When a defect pair of a H interstitial and Al on the Mg site in magnesia (charge +1, spin 1/2, about Cs symmetry, nucleus: Mg with 1 H at 1.87 Å and 6 O at 2.07 to 2.20 Å, 1.87 Å from the atom with the most spin, mean of 2 alike) is calculated with HSE06 (remark: this charge is never the stable one; the isotropic part lacks core polarization), the principal ²⁵Mg hyperfine value (smallest in size) is 0.63 MHz, the principal ²⁵Mg hyperfine value (middle in size) is 2.85 MHz and the principal ²⁵Mg hyperfine value (largest in size) is 2.86 MHz.